Simulation summary

According to r2SCAN molecular dynamics, the recoil ejection of Cl from the surface of (2×1)-reconstructed silicon (100) surface with one chlorine atom bonded to each dimer atom (kick 50° from the outward normal at a random open azimuth to the Cl atom, which has 1 Cl-Si bond to the surface and is outermost, 1.18 nm² cell at 0 K, one trajectory after a recoil of 5.899 eV) has an attractive force drawing Cl back to the surface after 193.04 fs of 0.05 eV/Å.